Simulation summary

| crystal | case | theory | remark | result |
|---|---|---|---|---|
| one Ir atom on free-standing monolayer 1H-MoSe2 with a vacancy of one Mo and all its six Se neighbours | where it lands | r²SCAN+rVV10 | this method missed its lab check | distance of the atom from the monolayer mid-plane 0.00 Å |
| one Ni atom on free-standing pristine monolayer InSe | at the transition state for passing through | r²SCAN+rVV10 | - | distance of the atom from the monolayer mid-plane 1.02 Å; atoms-in-molecules (AIM) charge on Ni -0.06 e; site-projected moment of Ni (Hirshfeld scheme) 0.00 Bohr magnetons; total magnetisation 0 Bohr magnetons; minimum Ni–In separation 2.38 Å; minimum Ni–Se separation 2.53 Å |
| single Fe atom on freestanding 1H-phase WSe2 monolayer with both Se atoms removed from each of two neighbouring columns | at the saddle point for penetration through the sheet | r²SCAN+rVV10 | - | distance of the atom from the monolayer mid-plane 0.00 Å; atoms-in-molecules (AIM) charge on Fe -0.13 e; site-projected moment of Fe (Hirshfeld scheme) 2.13 Bohr magnetons; total magnetisation 2 Bohr magnetons; minimum Fe–W separation 2.22 Å; minimum Fe–Se separation 2.70 Å |
| lone iridium (Ir) atom on free-standing pristine monolayer 1H-MoS2, lattice stretched 6% in both in-plane directions | where the adatom comes to rest | r²SCAN+rVV10 | this method missed its lab check | distance of the atom from the monolayer mid-plane 1.28 Å |
| one Cd atom on free-standing pristine monolayer 1T-HfSe2 | at the transition state for passing through | r²SCAN+rVV10 | - | distance of the atom from the monolayer mid-plane 0.07 Å; atoms-in-molecules (AIM) charge on Cd 0.55 e; minimum Cd–Se separation 2.51 Å; minimum Cd–Hf separation 2.73 Å; sheet distortion energy (E_dist) 3.88 eV |
| single O atom interacting with a free-standing graphene sheet with one C vacancy | at its landing spot on the sheet | r²SCAN+rVV10 | - | guest–midplane distance 0.20 Å; partial charge on O (Bader) -1.07 e; magnetic moment in the PAW sphere of O 0.00 μB; minimum O(guest)–C(sheet) distance 1.49 Å; largest sheet-atom displacement 0.26 Å; total magnetization 0.00 Bohr magnetons |
| isolated Li atom on substrate-free 1T-TiS2 single layer with a cross-layer S vacancy pair on nearest-neighbour top and bottom sites | at the saddle point for penetration through the sheet | r²SCAN+rVV10 | - | distance of the atom from the monolayer mid-plane 0.00 Å; atoms-in-molecules (AIM) charge on Li 0.87 e; site-projected moment of Li (Hirshfeld scheme) 0.00 Bohr magnetons; total magnetisation 1 Bohr magnetons; minimum Li–Ti separation 2.55 Å; sheet distortion energy (E_dist) 0.85 eV |
| one Y atom on free-standing monolayer 1T-TiS2 with two S vacancies, one in each face and as close as they can be | where it lands | r²SCAN+rVV10 | this method missed its lab check | distance of the atom from the monolayer mid-plane 1.69 Å |
| one Zr atom on free-standing graphene with a six-atom hole (one ring) whose 6 rim atoms each carry one F | where it lands | r²SCAN+rVV10 | this method missed its lab check | distance of the atom from the monolayer mid-plane 1.93 Å |
| one Ni adatom on unsupported monolayer 1H-MoS2 with both S sites of one vertical column occupied by O | at the saddle point for penetration through the sheet | r²SCAN+rVV10 | - | distance of the atom from the monolayer mid-plane 0.25 Å; atoms-in-molecules (AIM) charge on Ni 0.28 e; site-projected moment of Ni (Hirshfeld scheme) 0.69 Bohr magnetons; total magnetisation 2 Bohr magnetons; minimum Ni–S separation 2.14 Å; minimum Ni–Mo separation 2.30 Å |
| one W atom on suspended single-layer 1H-MoSe2 with two vertically aligned Se vacancies, one per face | where the adatom comes to rest | r²SCAN+rVV10 | this method missed its lab check | distance of the atom from the monolayer mid-plane 1.45 Å |
| one Sr atom on free-standing monolayer 1T-SnS2 with two S vacancies, one in each face and as close as they can be | at its deepest site | r²SCAN+rVV10 | - | distance of the atom from the monolayer mid-plane 0.58 Å; atoms-in-molecules (AIM) charge on Sr 1.51 e; site-projected moment of Sr (Hirshfeld scheme) 0.00 Bohr magnetons; total magnetisation 0 Bohr magnetons; minimum Sr–S separation 2.81 Å; minimum Sr–Sn separation 3.35 Å |